Calculated properties

| Compound | Case | Method | Remark | Adsorption energy (negative if bound) [eV] |
|---|---|---|---|---|
| SiCl₄ at the mono-H-terminated Si(110) surface, one H per topmost Si | non-dissociative adsorption, θ = 0.80 nm⁻² | CCSD(T)-corrected RPA+rSE//r2SCAN+rVV10 | not checked against measurements | -0.30 |